Computed values

Task: estimate the optB88-vdW result for neutral V_Pb in LiNbO3-type ZnPbO3 (40-site supercell).
Answer: computed E_LUMO − E_HOMO 0.000 eV

Task: estimate the r²SCAN result for triclinic In4Ga4Te7I (space group P1, #1) (pair in the middle configuration).
Answer: computed E_LUMO − E_HOMO 0.000 eV

Task: estimate the PBE0 result for neutral V_Al in trigonal ordered Ga0.5Al0.5P (space group P3m1, #156) (36-site supercell) (remark: doubtful).
Answer: computed E_LUMO − E_HOMO 1.442 eV

Q: What does DD-RSH-CAM give for Sb substituting for Te (site 3 of 5) in W4Se3Te5 (space group P3m1) (1 in 15)?
A: The computed E_LUMO − E_HOMO is 0.000 eV.

Q: What does HSE06 give for Bi on the Al site in Al6Ge5 (space group R-3c, rhombohedral) (1 out of 24)?
A: The computed E_LUMO − E_HOMO is 0.144 eV.

Task: estimate the HSE06 result for Sb_As (site 2 of 3) in monoclinic InAl5N3As3 (space group Cm, #8) (16.7% Sb-doped).
Answer: computed E_LUMO − E_HOMO 0.000 eV

Task: estimate the HSE06 result for neutral V_Sn (next to 4 Si) in orthorhombic SnGe2Si4 (space group Imm2, #44) (28-site supercell) (remark: doubtful: a label or description may not fit the structure that was computed).
Answer: computed E_LUMO − E_HOMO 0.000 eV

Task: estimate the WC result for Pb_Fe in tetragonal ferric fluoride (FeF3) (space group I4_1/amd, #141) (1 of 8 replaced) (remark: doubtful: the moment doesn't fit the electron count, so bands are partly filled on this k-mesh).
Answer: computed E_LUMO − E_HOMO 0.000 eV

Task: estimate the HSE06 result for Fe_Zn (next to 1 Se and 3 Te) in trigonal MgZn3Se2Te2 (space group P3m1, #156) (1 of 12 replaced).
Answer: computed E_LUMO − E_HOMO 1.599 eV, total magnetic moment per cell 4 μ_B and maximum site-projected spin moment 3.517 μ_B

Task: estimate the PBEsol result for tetragonal Ca4Al5NiO13 (space group P-42c, #112) (pair in the middle configuration).
Answer: computed E_LUMO − E_HOMO 0.929 eV

Q: What does HSE06 give for Si_Al (site 1 of 2) in monoclinic Al2TaNbO8 (space group Cm, #8) (1 of 8 replaced)?
A: The computed E_LUMO − E_HOMO is 0.000 eV.

Task: estimate the B3LYP result for neutral V_P in orthorhombic InAlPAs (space group I2_12_12_1, #24) (32-site supercell).
Answer: computed E_LUMO − E_HOMO 0.000 eV

Task: estimate the PBEsol result for a neutral In-on-Sb antisite in In3GaAs3Sb (space group R3m) (32-atom cell).
Answer: computed E_LUMO − E_HOMO 0.000 eV

Q: What does HSE06 give for I substituting for Te (next to 3 Ge and 3 Sb) in GeSb2Se2Te2 (space group Cm) (1 in 12)?
A: The computed E_LUMO − E_HOMO is 0.000 eV.

Task: estimate the r²SCAN result for Zn_Ga in trigonal GaAl3N2P2 (space group P3m1, #156) (1 of 4 replaced).
Answer: computed E_LUMO − E_HOMO 0.000 eV

Task: estimate the mBJ result for As_S (site 1 of 2) in monoclinic SrB2S4 (space group P2/m, #10) (1 of 16 replaced).
Answer: computed E_LUMO − E_HOMO 1.559 eV